Computed values

PBEsol+DMFT predicts that Mn2As3P5 [P1] has a maximum long-time d-shell magnetic moment in the paramagnetic phase of 0.123 Bohr magnetons, a largest instantaneous d-shell moment m_inst of 1.723 Bohr magnetons and a quasiparticle mass enhancement of 1.234.
PBEsol+DMFT predicts that VCoGe [F-43m] has a maximum long-time d-shell magnetic moment in the paramagnetic phase of 0.000 Bohr magnetons and a largest instantaneous d-shell moment m_inst of 1.841 Bohr magnetons.
PBEsol+DMFT gives PdPtS2 [Pmmm] a maximum long-time d-shell magnetic moment in the paramagnetic phase of 0.000 Bohr magnetons, a largest instantaneous d-shell moment m_inst of 0.818 Bohr magnetons and a quasiparticle mass enhancement of 1.024.
PBEsol+DMFT predicts that Fe5Al4Si [P4/mmm] has a maximum long-time d-shell magnetic moment in the paramagnetic phase of 0.573 Bohr magnetons, a largest instantaneous d-shell moment m_inst of 1.717 Bohr magnetons and a quasiparticle mass enhancement of 1.601.
PBEsol+DMFT gives SrV2PdO8 [P-3] a maximum long-time d-shell magnetic moment in the paramagnetic phase of 0.000 Bohr magnetons and a largest instantaneous d-shell moment m_inst of 1.106 Bohr magnetons.
PBEsol+DMFT gives B2 cobalt monosilicide ([001], [110] shear strain component = +2.25%) a maximum long-time d-shell magnetic moment in the paramagnetic phase of 0.256 Bohr magnetons, a largest instantaneous d-shell moment m_inst of 1.315 Bohr magnetons and a quasiparticle mass enhancement of 1.448.
PBEsol+DMFT gives YNi2GeSb [Fmm2] a maximum long-time d-shell magnetic moment in the paramagnetic phase of 0.042 Bohr magnetons, a largest instantaneous d-shell moment m_inst of 0.946 Bohr magnetons and a quasiparticle mass enhancement of 1.172.
PBEsol+DMFT gives Pd4PtAg4 [I4/mmm] a maximum long-time d-shell magnetic moment in the paramagnetic phase of 0.037 Bohr magnetons, a largest instantaneous d-shell moment m_inst of 0.645 Bohr magnetons and a quasiparticle mass enhancement of 1.044.